Simulation summary

## NbPtAu in Cmcm, (001) surface, 11.6 Å film
PBEsol results
vacuum work function: 4.92 eV

## (111)-oriented BPd6Zn2 surface in Fm-3m, 18.3 Å film
PET-MAD-S 1.6 (machine-learned potential) results
γ_surf: 1.40 J m⁻²

## (11-20)-oriented Cd2S3Se2Zn3 surface in R3m, 6.0 Å film
r2SCAN results
ionization potential: 6.07 eV

## BiInNa2Se4 in P2/m, neutral Bi_{Na} center (site 1 of 2), 32-atom cell, from the pure elements
PBEsol+D3(BJ) results
remark: doubtful: it includes the strain energy of another functional's geometry
formation energy E_f: 2.20 eV